DFT results

amorphous InGaZnO4 with an O vacancy, quenched at a rate of 3 K/ps by HSE06 (relaxed in HSE06) (remark: a learned potential made the glass; probably too shallow; leaves out levels buried in the valence band; some of its traps are shallow in r2SCAN, and may ionise in a larger cell) → site-to-site standard deviation of the filled Kohn-Sham defect level, q = 0 0.34 eV